DFT results

Task: estimate the rev-vdW-DF2//r²SCAN+rVV10 result for the reaction Hf(hfac)4* → Hf vacancy + Hf(hfac)4(g) at a top Hf atom (originally bonded to 6 F) on glassy HfF4 (1.39 nm² cell) (remark: not checked against measurements; a state may be metastable; crowded by its periodic images; one site of one small amorphous model).
Answer: desorption energy of the etch product 1.11 eV